Q: What does r2SCAN+rVV10 give for rhombohedral CuThON [R3m]?
A: The mean atomic volume is 17.4 A^3/atom.

Q: What does r²SCAN give for rhombohedral InTaN2 [R-3m]?
A: The mean atomic volume is 14.2 A^3/atom.